Simulation summary

Compound & System & Functional & Workfunction [eV] \\
\hline
Sn4Au5Cu & (110) film, roughly 12 Å in thickness, outermost Sn sites occupied by Si & GGA-PBEsol & 4.6 \\